First-principles data

| Crystal | Symmetry | Case | Theory | Remark | Result |
|---|---|---|---|---|---|
| Zn3Sb2 | P-3m1 | - | HSE12s | - | theoretical energy band gap 0.00 eV |
| CdZnSnO4 | Pmma | -3% uniaxial deformation along [001], cell otherwise fixed | HSE06@PBE | - | theoretical energy band gap 2.20 eV |
| Fe4PtPdNi2 | Cmmm | at 10 GPa | HSE06 | - | theoretical energy band gap 0.00 eV |
| Nb4RuAlC2 | P-6m2 | - | PET-OMat-S (machine-learned potential) | - | cell volume per atom 14.5 Å3/atom |
| Be2Ge2P3Bi | C2 | - | PBEsol | without LO-TO splitting | highest Γ-point phonon frequency 597 1/cm |
| C15H7Cl2N4O2 | P2_1/c | 0.5 GPa | rVV10 | doubtful: the gap is so narrow that the bands may be inverted | CBM effective mass 0.80 m0 |
| Rb2O8IBr | I-4m2 | - | TPSS | - | CBM effective mass 0.77 m0 |
| Hg3CdS2Se2 | Cmm2 | - | B1WC | doubtful: the run may have ended in a false, metastable or unconverged electronic or spin state | theoretical direct band gap 0.254 eV |
| C5H4O3 | P2_1/c | 2 GPa | rVV10 | doubtful | CBM effective mass 2.62 m0 |
| Zr2AlO | P6_3/mmc | - | HSE06 | - | formation energy per atom -1.48 eV per atom |
| V2Ta3Mo2C7 | R3m | - | PBEsol+DMFT | - | largest long-lived d-shell local moment in the paramagnetic state 0.216 Bohr magnetons; largest equal-time local magnetic moment of any d shell 1.769 Bohr magnetons; m*/m_band 1.141 |
| Ag2SiTe3 | Imm2 | - | MACE-MPA-0 (machine-learned potential) | - | Hill-averaged shear modulus G_H 10.21 GPa; modulus of elasticity (Hill average) 27.84 GPa; Poisson's ratio (Hill) 0.363; longitudinal sound speed in the polycrystalline material 2.950 km s⁻¹; transverse wave speed c_T in a polycrystalline solid 1.366 km s⁻¹; Debye temperature from elastic wave velocities 144.8 K |
| CaCuTe2 | P4/mmm | - | TPSS | - | formation energy per atom -0.59 eV per atom |
| Pb3Nb2ZrO9 | P-3m1 | - | r2SCAN+rVV10 | - | formation energy per atom -2.38 eV per atom |
| NdHI2 | R3m | with the lattice vectors of LaHI2 | HSE06+D3(BJ) | - | net spin moment 0.75 μ_B/atom |
| Ca3Hg3As2Sb | P-62m | - | MS1 | - | cell volume per atom 25.4 Å3/atom |
| NaLiTlPO4 | I-4 | - | HSE06+BSE | - | exciton binding energy (lowest direct state) 0.753 eV; first bright exciton energy E_X 4.043 eV; index of refraction at 589 nm (excitons included) 2.029 |
| BaIrRh2In4 | R-3m | +3% biaxial strain parallel to (11-20) | r2SCAN+SOC | - | average DOS within approximately ±0.2 eV of the Fermi level 0.542 states/eV per atom |
| MgAuF5 | P-1 | - | v2-sregTM | doubtful | direction-averaged hole mass m_h (harmonic mean) 3.038 m0 |
| In8Al | I4/mmm | - | r²SCAN | without LO-TO splitting | highest Γ-point phonon frequency 137 1/cm |
| Ca7Sb3O2 | I4/mmm | - | r²SCAN | - | elastic modulus C33 53.57 GPa; elastic modulus C44 35.75 GPa; Poisson's ratio (Hill) 0.258; longitudinal sound speed in the polycrystalline material 4.875 km s⁻¹; transverse wave speed c_T in a polycrystalline solid 2.784 km s⁻¹; Debye temperature from elastic wave velocities 318.2 K |
| Ba2CuCd4Al3 | P-4m2 | - | PBEsol | - | formation energy per atom -0.17 eV per atom |
| C14H12Ag2F6N4O4 | P-1 | - | DD-PBE0 | - | theoretical energy band gap 6.06 eV |
| C26H16Te2 | P2_1/c | - | MS0 | - | direction-averaged hole mass m_h (harmonic mean) 2.287 m0 |
| MnFe3Ni12 | P4/mmm | uniaxially strained by +0.5% along [110] | PBEsol | - | cell volume per atom 10.7 Å3/atom |
| TiCo2IrSi5 | P3m1 | - | PET-OMat-S (machine-learned potential) | without LO-TO splitting | highest Γ-point phonon frequency 343 1/cm |
| Nb2Si3C5 | I-4m2 | -3.6% biaxial strain parallel to (001) | LDA | - | average DOS within approximately ±0.2 eV of the Fermi level 0.303 states/eV per atom |
| UNiP2 | P4/nmm | - | LDA | - | average DOS within approximately ±0.2 eV of the Fermi level 1.370 states/eV per atom; spin polarization near the Fermi level 62.55 %; largest local spin magnetic moment μ_spin 0.941 Bohr magnetons |
| ZrSnPt2Se8 | P1 | +1% biaxial strain parallel to (001) | GW (G0W0 from r2SCAN) | - | theoretical energy band gap 1.21 eV |
| YNi2 | Fd-3m | - | r²SCAN | - | lowest q = 0 optical phonon frequency ν_opt (minus sign if imaginary) 128.9 1/cm |
| AgCu | P2_1/m | uniaxially strained by +1.5% along [001] | MACE-MPA-0 (machine-learned potential) | - | energy relative to the unstrained structure 0.779 meV per atom; stress along the uniaxial loading direction (positive for tension) 1.086 GPa |
| HfZr4N5 | I4/mmm | +1.2% biaxial strain in the (001) plane | PET-MAD-S 1.6 (machine-learned potential) | - | energy relative to the unstrained structure 5.519 meV per atom; average in-plane stress (σ_xx + σ_yy)/2 (tensile > 0) 5.929 GPa |